DFT results

When CuMg2(AsO4)2 (P-1, #2) is calculated with r²SCAN, the cell volume per atom is 12 Å³ per atom. When SrCa2IrO5 (Immm, #71) is calculated with r²SCAN, the NN Ir–O separation is 1.87 angstrom, the NN Ca–O separation is 2.27 angstrom and the NN Sr–O separation is 2.82 angstrom.